Calculated properties

The (101) surface of C16 Zr2Ni (I4/mcm) (8.0 Å film) was studied in r2SCAN meta-GGA, where its ⟨dNN⟩ equals 2.605 Å, its distance between the top and bottom atomic planes of the slab equals 6.643 Å and its separation of the closest pair of atoms equals 2.535 Å.
ordered Hf0.5Zr0.5O2 (P21/m) was studied in GGA-PBE, where its cell volume per atom equals 11.4 Å³/atom.
Zr incorporated on the La sublattice in LaB4C2 (Amm2) (sublattice concentration 1/4) was studied in MACE-MPA-0 (machine-learned potential), where its substitution energy E_sub equals 2.95 eV.
Si incorporated on the Al sublattice in Sc4InAl2GaN8 (P2/m) (sublattice concentration 1/4) was studied in DFT-LDA (remark: doubtful: it includes the strain energy of another functional's geometry), where its substitution energy E_sub equals 1.71 eV.
Within rev-vdW-DF2, As substituting for Ge in Si4C3Ge (Amm2) (1 in 4) is found to have a density of electronic states g(E) within roughly 0.4 eV on either side of the Fermi level of 0.104 states/eV per atom.
ordered Mg0.25Zn0.75O (P-43m) was studied in GGA-PBE, where its density ρ equals 4.789 g/cm^3, its ⟨dNN⟩ equals 1.992 Å, its cell length a equals 4.620 Å, its average distance from Zn to its 4 nearest neighbors equals 2.007 Å and its average distance from Mg to its 4 nearest neighbors equals 1.983 Å.
A neutral Sn vacancy (site 1 of 3) in SiSn (P3m1) (24-atom cell) was studied in GGA-PBE (remark: doubtful: the moment doesn't fit the electron count, so bands are partly filled on this k-mesh), where its net spin magnetic moment per cell equals 0.505 μB and its largest atomic spin magnetic moment equals 0.126 μB.
Within DFT-LDA, the (10-10) surface of NiAs-type VP (film thickness 10.9 Å) (remark: doubtful: it includes the strain energy of another functional's geometry) is found to have a surface energy per unit area of 2.04 J/m².
The (110) surface of TiHfCN (P4/mmm) (film thickness 9.0 Å) was studied in GGA-PBEsol, where its density of electronic states g(E) within roughly 0.2 eV on either side of the Fermi level equals 0.256 states/eV per atom.
Within PBE+rVV10L, the (110) surface of Li2AuGa (F-43m) (film thickness 8.7 Å) is found to have an E_vac − EF of 3.95 eV.
Ni2CuIn3 (Cmmm) was studied in GGA-PBE, where its cell volume per atom equals 18.1 Å³/atom.
Co incorporated on the Ni sublattice (next to 8 Fe, 3 Ni and 1 Pt) in Fe5PtNi4 (Pmmm) (with 25% cobalt) was studied in GGA-PBE, where its cell length a equals 2.591 Å, its b-axis length equals 3.565 Å, its cell parameter along the c axis equals 12.91 Å, its average nearest-neighbor distance at the 12-coordinate dopant site equals 2.553 Å and its ΔV_atom/V_atom equals 0.043 %.